DFT results

| crystal | case | method | intrinsic atomic orbital (IAO) charge of the Cu atom [e] | intrinsic atomic orbital charge on the glycolate ligand [e] | aqua ligand charge (IAO) [e] | max q_IAO(H) [e] |
|---|---|---|---|---|---|---|
| [Cu(C₂H₃O₃)(H₂O)] (solvent: water) | distorted T-shaped, singlet, ligand bound by 1 alcohol OH and 1 carboxyl O, protonated at coordinated alcohol O; ligand, in any protonation state: glycolate | ωB97M-V/SMD//B3LYP-D4 with no outer waters | 0.74 | -0.84 | 0.10 | 0.444 |